[PET-OMat-S+D3(BJ) (machine-learned potential)] Ga₂Ge₂TeS (space group No. 10) (remark: doubtful: the cell and its end members may not have kept one structure): alloy formation enthalpy from the R3̄m parent compounds GaGeTe and GaGeS = -1.852 meV/atom